First-principles data

| Crystal | System | Functional | Remark | Quadrupole coupling C_Q of ⁷¹Ga [MHz] |
|---|---|---|---|---|
| a-InGaZnO4 at a low density of 5.53 g/cm³ | Ga atom (bonded to 4 O; 3.59 Å from the defect) at interstitial H (charge -1; as H on metal; nearest metals In at 2.0 Å, In at 2.0 Å, Zn at 2.4 Å, Zn at 2.9 Å and In at 3.1 Å) | HSE06 on r2SCAN geometries | such values missed their lab check; a learned potential made the glass; usually not the lowest form at this charge | 12.8 |